First-principles data

PBE+D3(BJ) predicts that Au2WS4 (space group No. 111) (+3% [110] uniaxial strain) has a V/N of 24.2 Å^3/atom.